Within DFT-PBEsol, the Cl adatom on the (100) surface of cubic Cu (Fm$\bar{3}$m, No. 225) (unreconstructed, with the step along [011], on the vicinal (9 -1 1) surface with terraces 11.4 Å wide, one Cl per 7.6 Å of step, with Cl at the step, bonded to 1 Cu of the step's edge) is found to have a z − z(unrelaxed step edge) of 1.76 Å, a Δx from the unrelaxed step edge (+x towards the lower terrace) of 1.05 Å and a minimum Cl-Cu distance of 2.11 Å.

Within DFT-PBEsol, the C adatom on the (0001) surface of hexagonal Ru (P6$_3$/mmc, No. 194) (unreconstructed, with the A step (close-packed, with a square microfacet), on the vicinal (01-19) surface with terraces 10.5 Å wide on average, between A and B steps in turn, one C per 8.1 Å of step, with C at the step, in an fcc hollow, bonded to 2 Ru of the terrace and 1 Ru of the step's edge) is found to have a z − z(unrelaxed step edge) of 1.07 Å, a Δx from the unrelaxed step edge (+x towards the lower terrace) of -1.63 Å and a minimum C-Ru distance of 1.92 Å.